DFT results

compound, system, method, remark, result
clean copper (111) surface, "reaction AlEt3 → C6H14Al* + H* (by C-H scission; AlEt3 = triethylaluminium) at a full inhibitor layer of aniline (bound by aniline → C6H6N* + ½ H2; 5.4 per nm²), less one molecule per cell,, supercell area of 1.48 nm²", r²SCAN+rVV10, -, transition-state C–H distance (reacting atoms) 2.39 angstrom; transition-state H–Cu distance (reacting atoms) 1.72 angstrom; transition-state C–Cu distance (reacting atoms) 2.60 angstrom
amorphous SiO2 with 4.1 F per nm², "reaction F* + MoOCl4 → Cl* + MoOFCl3, 1.45 nm² cell", r²SCAN+rVV10, one patch of a glass that a learned potential made; the slab has a lower form, "length of the Cl-Si bond created by the reaction, measured in the product 2.02 angstrom"
a-HfO2 with a surface OH coverage of 6.7 per nm², "reaction O-[C4H12NSi]* + Hf(OiPr)4 → O-Hf(OiPr)3* + [C4H12NSi]OiPr (Hf(OiPr)4 = tetraisopropoxohafnium) at a full inhibitor layer of bis(dimethylamino)dimethylsilane (bound by SiMe2(NMe2)2 + H* → SiC4H12N* + C2H7N; 1.7 per nm²), less one molecule per cell,, 1.19 nm² surface unit cell, gas-phase pressure of 10 Pa", transition-state theory on HSE06-D3(BJ)//r²SCAN+rVV10, not checked against measurements; crowded by its periodic images; one patch of a glass that a learned potential made; with estimated vibrations, "common logarithm of the net per-site reaction rate in s⁻¹ at 150 °C, competition from other reactions ignored -6.6; common logarithm of the net per-site reaction rate in s⁻¹ at 250 °C, competition from other reactions ignored -3.8; common logarithm of the net per-site reaction rate in s⁻¹ at 350 °C, competition from other reactions ignored -4.3"
clean TiN(100) surface, "reaction Rh(acac)3 → Rh(acac)2* + acac* (Rh(acac)3 = tris(acetylacetonato)rhodium), supercell area of 1.78 nm²", RPBE//r²SCAN+rVV10, r2SCAN+rVV10 missed its lab check on barriers; a higher saddle may lie on the way; crowded by its periodic images; the adsorbed molecule has a nearly broken bond, transition-state energy relative to the adsorbed state -0.03 eV